Simulation summary

Q³ α-cristobalite SiO2(101) surface (4.9 SiOH nm⁻²), band of the Si-O stretch of OH bonded to Hf and Si (one mode per cell) at the reacting site before the step O-Hf(NEtMe)(OH)2* + H2O → O-Hf(OH)3* + HNEtMe (earlier: Hf(NEtMe)4 binds at O-H and loses NEtMe as HNEtMe, then H2O replaces the grafted group's NEtMe with OH, releasing HNEtMe (twice)), 1.6 nm² surface cell by r²SCAN+rVV10 (remark: such values missed their lab check in r2SCAN+rVV10) -> harmonic wavenumber 861 cm-1, harmonic wavenumber with D in place of H 863 cm-1